Computed values

Q: What does DFT-r2SCAN give for W-decorated (21-31) twin boundary in hcp Ru (one solute per 0.93 nm² of GB, occupying the Ru site that is most compressed) (remark: this method missed its lab check)?
A: The segregation energy from a substitutional site in bulk Ru (negative if bound) is 0.13 eV.